{"compound": "sapphire (Al2O3)", "system": "germanium–hydrogen defect pair (Ge_Al–H_i)", "method": "PBE0", "transition level (+2/0) above E_v [eV]": 4.96, "acceptor level (0/−1) above E_v [eV]": 6.19, "double acceptor level (−1/−2) above E_v [eV]": 6.40}
{"compound": "Pd5Te", "space_group": "No. 12", "system": "(001) surface, terminated by a half layer of Te, with Pd beneath", "method": "r2SCAN meta-GGA", "Δz of surface Te (positive away from the slab center) [Å]": -0.29}
{"compound": "V5S8", "space_group": "No. 12", "system": "Vac_S migration, ion charge: -2, path: the easiest", "method": "r2SCAN on a learned potential's paths", "E_mig [eV]": 1.36}
{"compound": "ScZr6In", "space_group": "No. 123", "system": "(101) surface, terminated by a half layer of Zr, with ZrIn beneath and, on the other side, terminated by a half layer of Zr, with ScZr beneath", "method": "r2SCAN meta-GGA", "avg. surface energy γ_s [J m⁻²]": 1.79, "isotropic part of the mean tensile surface stress [N/m]": 1.5}
{"compound": "HfS2", "space_group": "No. 11", "system": "(001) surface, S-terminated, with Hf beneath, from the bulk band edges", "method": "r2SCAN meta-GGA", "E_vac − E_CBM [eV]": 5.44}
{"compound": "Yb4Mg3H14", "space_group": "No. 189", "system": "(20-21) surface, terminated by 2 H (out of 5 H), with H beneath, from the bulk band edges", "method": "r2SCAN meta-GGA", "valence band maximum below the vacuum level [eV]": 3.02}
{"compound": "CaMg2Bi2", "space_group": "P-3m1", "system": "Li on Ca's site", "method": "DD-RSH-CAM", "acceptor level (0/−1) above E_v [eV]": 0.01, "acceptor level (0/−1) below E_c [eV]": 1.19}
{"compound": "PtInTe4", "space_group": "No. 12", "method": "r2SCAN+rVV10", "monolayer work function [eV]": 5.10, "layer height h from lowest to highest nucleus [Å]": 3.48, "bulk interlayer spacing [Å]": 5.55, "shortest interlayer contact distance d_min [Å]": 3.36}
{"compound": "monoclinic ZrO2", "system": "nitrogen–vacancy defect pair (N_O–V_O)", "method": "PBE0", "remark": "the host may rearrange around N_O–v_O(+7); N_O–v_O(+7) may not be converged", "association energy (isolated defects minus complex) for N_O^••••• + V_O^•• → (N_O–V_O)^••••••• [eV]": -0.91}
{"compound": "(H3O)CdCl3", "space_group": "No. 62", "system": "(001) surface, H-terminated, with O beneath", "method": "r2SCAN+rVV10", "average surface stress (f_xx + f_yy)/2 (positive in tension) [N/m]": 0.1}
{"compound": "Zr5Sb3", "space_group": "No. 62", "system": "(100) surface, terminated by 2 Sb, with Zr beneath", "method": "r2SCAN meta-GGA", "work function [eV]": 3.85}
{"compound": "BaSrMgSi2O7", "space_group": "No. 4", "system": "fluorine dopant on an oxygen site, 2a site, fractional coordinates 0.24, 0.69, 0.13, growth limit where the defect forms most readily", "method": "r2SCAN with HSE06 band edges", "charge-state +1 formation energy (E_F at the VB maximum) [eV]": -3.11, "charge-state -1 formation energy (E_F at the VB maximum) [eV]": 7.39}
{"compound": "MoC0.233P0.767", "space_group": "No. 187", "system": "statistically disordered mixed crystal", "method": "r2SCAN meta-GGA", "average first-neighbour Mo–C interatomic distance [Å]": 2.31, "average first-neighbour Mo–P interatomic distance [Å]": 2.43}
{"compound": "CuBeGaSe3", "space_group": "No. 8", "system": "vanadium dopant on a copper site", "method": "r2SCAN with HSE06 band edges", "remark": "further charges may be stable", "double donor level (+2/+1) above E_v [eV]": 0.06, "double donor level (+2/+1) below E_c [eV]": 1.74, "donor level (+1/0) above E_v [eV]": 1.35, "donor level (+1/0) below E_c [eV]": 0.45, "transition level (0/−2) above E_v [eV]": 1.79, "transition level (0/−2) below E_c [eV]": 0.01}
{"compound": "CuInSeS", "space_group": "Cc", "system": "interstitial H", "method": "r2SCAN with HSE06 band edges", "donor level (+1/0) above E_v [eV]": 0.99, "donor level (+1/0) below E_c [eV]": 0.01}
{"compound": "ordered Hf0.5Zr0.5O2", "space_group": "No. 7", "system": "aluminum–strontium defect pair (Al_Hf–Sr_Hf), ordered arrangement of the alloy atoms", "method": "r2SCAN meta-GGA", "association energy (isolated defects minus complex) for Al_Hf′ + Sr_Hf′′ → (Al_Hf–Sr_Hf)′′′ [eV]": 0.14}